lanthanum magnesium silver germanide LaMgAgGe₂ [I4̄m2] by r²SCAN -> reflectance (450 nm) 49 %, reflectance (550 nm) 49 %, reflectance (633 nm) 48 %, reflectance (650 nm) 47 %
ScHfAu6 [Pmm2] by r²SCAN -> reflectance (450 nm) 42 %, reflectance (550 nm) 51 %, reflectance (633 nm) 54 %, reflectance (650 nm) 54 %
ScRu6P4 [P-6m2] by r²SCAN -> reflectance (450 nm) 54 %, reflectance (550 nm) 53 %, reflectance (633 nm) 52 %, reflectance (650 nm) 53 %
Zr3Zn2Al [Cmmm] by r²SCAN -> reflectance (450 nm) 56 %, reflectance (550 nm) 56 %, reflectance (633 nm) 57 %, reflectance (650 nm) 58 %
La₅PS₄ [I4/mmm] by r²SCAN+rVV10 -> reflectance (450 nm) 21 %, reflectance (550 nm) 14 %, reflectance (633 nm) 24 %, reflectance (650 nm) 29 %
SmRu₂ intermetallic [Fd3̄m] by r²SCAN -> reflectance (450 nm) 66 %, reflectance (550 nm) 70 %, reflectance (633 nm) 75 %, reflectance (650 nm) 74 %
lanthanum zirconium nickel phosphide LaZrNi₂P₂ [P3̄m1] by r²SCAN -> reflectance (450 nm) 41 %, reflectance (550 nm) 41 %, reflectance (633 nm) 40 %, reflectance (650 nm) 39 %
titanium carbide Ti₂C [Pnma] by r²SCAN -> reflectance (450 nm) 42 %, reflectance (550 nm) 39 %, reflectance (633 nm) 42 %, reflectance (650 nm) 43 %
calcium beryllium germanide CaBe₂Ge₂ [P4/nmm] by r²SCAN -> reflectance (450 nm) 42 %, reflectance (550 nm) 40 %, reflectance (633 nm) 39 %, reflectance (650 nm) 40 %
BaPdPtAs2 [I4/mmm] by r²SCAN -> reflectance (450 nm) 42 %, reflectance (550 nm) 43 %, reflectance (633 nm) 49 %, reflectance (650 nm) 49 %
Sr₃CuAu intermetallic [C2/m] by r²SCAN -> reflectance (450 nm) 55 %, reflectance (550 nm) 63 %, reflectance (633 nm) 66 %, reflectance (650 nm) 67 %
Zr₂Ru₃Al intermetallic [P4/mmm] by r²SCAN -> reflectance (450 nm) 50 %, reflectance (550 nm) 50 %, reflectance (633 nm) 48 %, reflectance (650 nm) 48 %
SrAu2P [I-4m2] by r²SCAN -> reflectance (450 nm) 50 %, reflectance (550 nm) 31 %, reflectance (633 nm) 29 %, reflectance (650 nm) 29 %
AgSeF₆ [Fm3̄m] by r²SCAN -> reflectance (450 nm) 0.0 %, reflectance (550 nm) 41 %, reflectance (633 nm) 82 %, reflectance (650 nm) 74 %
MoAl₅ intermetallic [P321] by r²SCAN -> reflectance (450 nm) 54 %, reflectance (550 nm) 54 %, reflectance (633 nm) 55 %, reflectance (650 nm) 55 %
TaVW₆ intermetallic [P4/mmm] by r²SCAN -> reflectance (450 nm) 53 %, reflectance (550 nm) 54 %, reflectance (633 nm) 58 %, reflectance (650 nm) 59 %
dysprosium nickel silicide DyNi₂Si₂ [I4/mmm] by r²SCAN -> reflectance (450 nm) 38 %, reflectance (550 nm) 38 %, reflectance (633 nm) 49 %, reflectance (650 nm) 50 %
NbCuZn11 [C2/m] by r²SCAN -> reflectance (450 nm) 57 %, reflectance (550 nm) 55 %, reflectance (633 nm) 50 %, reflectance (650 nm) 50 %
YPt [Cmcm] by r²SCAN -> reflectance (450 nm) 49 %, reflectance (550 nm) 47 %, reflectance (633 nm) 40 %, reflectance (650 nm) 41 %
LaCu₂Au₁₀ intermetallic [Fmmm] by r²SCAN -> reflectance (450 nm) 50 %, reflectance (550 nm) 59 %, reflectance (633 nm) 66 %, reflectance (650 nm) 67 %
CaIr₂ intermetallic [P6₃/mmc] by r²SCAN -> reflectance (450 nm) 62 %, reflectance (550 nm) 63 %, reflectance (633 nm) 63 %, reflectance (650 nm) 64 %
Hf₂Pd₄In₃ intermetallic [P3̄m1] by r²SCAN -> reflectance (450 nm) 43 %, reflectance (550 nm) 45 %, reflectance (633 nm) 46 %, reflectance (650 nm) 47 %
Sr₃Sn₅ intermetallic [Cmcm] by r²SCAN -> reflectance (450 nm) 55 %, reflectance (550 nm) 58 %, reflectance (633 nm) 53 %, reflectance (650 nm) 53 %
Nb5B2P [I4/mcm] by r²SCAN -> reflectance (450 nm) 49 %, reflectance (550 nm) 51 %, reflectance (633 nm) 54 %, reflectance (650 nm) 54 %